Computed values

tetragonal ordered PbZr₀.₅Ti₀.₅O₃ [P4/mmm], at 12 GPa | GGA-PBEsol | theoretical smallest direct gap 1.590 eV
monoclinic ordered CaW₀.₅Mo₀.₅O₄ [C2], biaxially strained by +1% in the (010) plane | GGA-PBEsol | theoretical smallest direct gap 3.280 eV